Calculated properties

With r2SCAN+rVV10, we obtain for an unsupported 3-cation-layer HfO2 (101) slab cleaved from the tetragonal P42/nmc phase (Miller indices referred to a 3.6 × 3.6 × 5.2 Å cell, clean surface) (remark: not checked against measurements; rough) an E(triplet) − E(singlet) of 5.2 eV.